Simulation summary

DFT (PBEsol) predicts that KLuTe2 (R-3m) (cell parameters taken from KSmTe2) has an average nearest-neighbour interatomic distance of 3.203 Å and a ⟨d⟩ from the Lu site to its 6 NNs of 3.082 Å.

DFT (r2SCAN) gives Ru8Ga (I4/mmm) (on the lattice of Cu8Ga) an average nearest-neighbour interatomic distance of 2.511 Å and a ⟨d⟩ from the Ru site to its 12 NNs of 2.550 Å.